First-principles data

[transition-state theory on optB88-vdW//r2SCAN+rVV10 (no better than guessing on published processes)] clean W(110) vs. amorphous SiO2 with 4.1 OH/nm², initial uptake of HfCl4 after the inhibitor 3-hexyne (100 Pa; a layer with a one-molecule gap in each cell wherever it stays), 10 Pa precursor partial pressure (remark: r2SCAN+rVV10 missed its lab check on sticking probabilities; first steps on ideal surfaces, not a film's selectivity; one patch of a glass that a learned potential made; the slab has a lower form; this approach missed its lab check on selectivity; uptake on W(110) is rough): log10[uptake rate on W(110) / uptake rate on SiO2] at 150 °C = -0.6